First-principles data

formula	symmetry	system	functional	remark	result	experimental value
Sc5SiTe4	I4/m	+3% biaxial strain in the (001) plane	HSE06 hybrid DFT	-	theoretical band gap 0.00 eV	-
Mg4Sb3SnSr4	Pm	-	PET-OMAD-S (machine-learned potential)	without LO-TO splitting	highest phonon wavenumber at q = 0 (without LO–TO splitting) 224 cm^-1	-
Cd6S5Se	R3m	at 0.5 GPa	BLYP+D3(BJ)	-	CBM effective mass 0.11 m₀	-
Au3BiSe4	C2/m	-	HSE06 hybrid DFT	doubtful: it includes the strain energy of another functional's geometry	formation enthalpy -0.08 eV atom⁻¹	-
Ba2IrPtS6	Fm-3m	-	BLYP	-	atomic volume 24.4 Å^3/atom	-
Fe2CoCuB4	Imm2	-2.4% uniaxial strain along [100]	r2SCAN meta-GGA	-	density of states within about 0.2 eV of the Fermi energy 0.424 states/eV per atom; electron spin polarization in an energy window around EF -24.93 %; maximum local spin moment 1.215 Bohr magnetons	-
As5Ga3In2	Imm2	+1% biaxial strain in the (001) plane	HSE06 hybrid DFT	-	theoretical smallest valence-to-conduction band gap at the same k-point 0.722 eV	Ga0.6In0.4As (alloy, F-43m): band gap = 0.9 eV (polycrystal, direct, n-type, extrapolated to 0 K, optical absorption)
AlInTe2	I-42d	-	HSE06 hybrid DFT	-	CBM effective mass 0.34 m₀	-
Cl	Cmce	-	r2SCAN meta-GGA	-	CBM effective mass 3.52 m₀	-
Hg2MgSTe2	Cm	at 1.5 GPa	PET-OMAD-S (machine-learned potential)	-	atomic volume 29.6 Å^3/atom	-
BaF2	P4/nmm	-	r2SCAN meta-GGA	-	theoretical band gap 7.04 eV	BaF2 (cubic fluorite, Fm-3m): band gap = 11.0 eV
CoCu2Pt2	P-3m1	-	r2SCAN meta-GGA	-	formation enthalpy -0.08 eV atom⁻¹	-
C18H14O2S2	P-1	-	HSE06+D3	-	a 3.907 angstrom; b-axis lattice constant 9.855 angstrom; cell length c 10.75 angstrom; density 1.426 g/cm^3; mean distance to the closest neighbouring atom 1.164 angstrom	-
Br2CrFGa	P4/mmm	no spin	r2SCAN meta-GGA	doubtful: it includes the strain energy of another functional's geometry	energy relative to the FM-initialized state 2948 meV per Cr atom	-
AlIn5P4Sb2	Cm	-	HSE06 hybrid DFT	-	theoretical band gap 0.65 eV	-
C18H10F2N2O4	P-1	-	optB86b-vdW	-	density of states within about 0.4 eV of the Fermi energy 0.089 states/eV per atom	-